Calculated properties

r²SCAN run on TaPtAl intermetallic in F-43m, (110) face, 10.6 Å film finished: work function = 4.36 eV
r²SCAN run on ScAuSi in P-6m2, (11-20) surface, 4.2 Å film finished: work function = 4.43 eV
MGGAC run on CaPb intermetallic in P4/mmm, (101) face, 11.2 Å film finished: work function = 3.41 eV
MS0 run on HfAgZn intermetallic in P4/nmm, (100) face, 7.8 Å film finished: work function = 3.81 eV
SG4 run on Pd3Ge in Pnma, (010) surface, 11.6 Å film finished: work function = 4.41 eV
PBEsol run on Sc6Si2C in Fm-3m, (111) surface, 10.0 Å film finished: work function = 3.72 eV
BEEF-vdW run on La2Ir2Cu intermetallic in Immm, (100) face, 8.6 Å film finished: work function = 3.19 eV
BLYP run on Pd2In in C2/m, (110) surface, 3.7 Å film finished: work function = 3.94 eV
r2SCAN+rVV10 run on titanium iron arsenide Ti4Fe2As3 in Amm2, (010) face, 16.6 Å film (remark: doubtful) finished: work function = 3.91 eV
HSE06 run on iridium germanide IrGe in Pnma, (110) face, 9.0 Å film finished: work function = 4.68 eV
r2SCAN+SOC run on ZrAu intermetallic in P4/nmm, (001) face, 12.6 Å film finished: work function = 3.93 eV
HSE06 run on SrNiCu2Ga4 in R-3m, (10-10) surface, 4.7 Å film finished: work function = 3.67 eV